First-principles data

At the rev-vdW-DF2//r2SCAN+rVV10 level, the etch step (*Si)3Si(OH) + HCl(g) → (*Si)3SiCl + H2O(g) (HCl replacing OH) on OH-Si(111) (every atop Si site bearing one OH) (1.15 nm² surface cell) (remark: r2SCAN+rVV10 missed its lab check on barriers; a higher saddle may lie on the way; a lower path may exist; the saddle covers only a later part of the step) shows an activation energy relative to the start of the reaction path of 0.54 eV and a ΔE<sub>TS</sub> vs. isolated reactants of -0.03 eV.
At the r2SCAN+rVV10 level, the etch step (*NH)SiF3 + H2O(g) → *NH2 + SiF3(OH)(g) (H2O breaking the last Si-N back bond) on α-cristobalite SiO2(101) with 4.9 single silanols per nm² (1.63 nm² cell) (remark: this method missed its lab check on barriers) shows an E<sub>act</sub> (adsorbed reactants → TS) of 1.30 eV, a ΔE<sub>TS</sub> vs. isolated reactants of 0.53 eV and a reverse barrier height measured from the adsorbed product state of 1.66 eV.